Simulation summary

Crystal; Symmetry; Theory; Remark; N type limit below conduction band [eV]
Sc2(SeO3)3; P63/m, hexagonal; r²SCAN with HSE06 band edges; only lower bounds; 1.59
KCu3Te2; C2/m, monoclinic; r²SCAN with HSE06 band edges; only lower bounds; 1.17
Ba3(BO3)P; P63/mmc, hexagonal; r²SCAN with HSE06 band edges; -; -0.08
PtN2S2; C2/m, monoclinic; r²SCAN+rVV10 with HSE06 band edges; -; -0.55
Cd3BeS4; I-42m; r²SCAN with HSE06 band edges; -; -0.34
SrZr(PO4)2; P-1, triclinic; r²SCAN with HSE06 band edges; -; 1.26
La4Bi2O9; P1, triclinic; r²SCAN with HSE06 band edges; -; 1.78
In3AsSe3; Cm; r²SCAN+rVV10 with HSE06 band edges; -; -0.28
KGeH3; P21/m, monoclinic; r²SCAN with HSE06 band edges; -; 0.16
LaSb3O9; Cmcm, orthorhombic; r²SCAN with HSE06 band edges; only lower bounds; -0.34
BaTe2F10; C2/c, monoclinic; r²SCAN+rVV10 with HSE06 band edges; only lower bounds; 2.12
Hg2ZnS3; Cmc21; r²SCAN with HSE06 band edges; -; -0.48
C7H6Cl2N4; P21/c; r²SCAN+rVV10 with HSE06 band edges; -; 0.53
K5AgO2S; P4/mmm, tetragonal; r²SCAN+rVV10 with HSE06 band edges; only lower bounds; 0.52
NaP15; P-1, triclinic; r²SCAN+rVV10 with HSE06 band edges; -; 0.07
BaMgO2; Cmcm, orthorhombic; r²SCAN with HSE06 band edges; -; -0.23